LiCa4P3N6 in Im-3m was studied in DFT-PBEsol, where its bulk modulus equals 69 GPa.

Within DFT (LDA), ordered Cs₂CdSn₀.₅Si₀.₅ in Amm2 is found to have a bulk modulus of 16 GPa.

Within DFT-PBEsol, VWN in Imma is found to have a bulk modulus of 290 GPa.

Lu₂FeZnO₆ in R3̄ was studied in MACE-MPA-0 (machine-learned potential), where its bulk modulus equals 113 GPa.

Si₆C₃Sn₂Ge in Fmm2 was studied in SG4, where its bulk modulus equals 107 GPa.

MgIn₂SnAs₄ in I4̄2m was studied in DFT-PBEsol, where its bulk modulus equals 53 GPa.

Within DFT-PBEsol, ordered Mg₀.₅Cd₀.₂₅Zn₀.₂₅O in P3m1 is found to have a bulk modulus of 118 GPa.

Within DFT-HSE06, Zr₂CSb in P6₃/mmc is found to have a bulk modulus of 149 GPa.